Computed values

formula  space group  case  method  remark  result
alpha-quartz SiO2  P3221  As on Si's site next to Ge on Si's site, charge 0, spin 1/2, about C1 symmetry, nucleus: O with 1 Ge at 1.75 Å and 1 As at 1.86 Å, 1.86 Å from the atom with the most spin  HSE06  this charge is never the stable one  ¹⁷O A$_{iso}$ -88.2 MHz; A$_{dip}$(¹⁷O) (A∥ = A$_{iso}$ + 2A_dip) -50.8 MHz; ¹⁷O quadrupolar coupling constant C$_Q$ 6.98 MHz; asymmetry parameter η 0.71; ∫(ρ↑ − ρ↓) dV over the atom's Voronoi cell 0.290 electrons; integrated s spin density inside the atomic PAW sphere 0.012 electrons
the third transition state in the aqueous cleavage of the Si-N bond of Si(OH)3-NHSi(OH)3 (a cluster model of silicon nitride) by OH⁻  -  3 further explicit waters, etchant at 1 mol/L, associative path; at this point: Si-N breaks  ωB97M-V/SMD//B3LYP-D4  -  Si–N(leaving group) Wiberg bond index 0.22; partial charge on the central Si from IAO population analysis 1.89 e; charge of the departing N atom in the intrinsic atomic orbital basis -1.00 e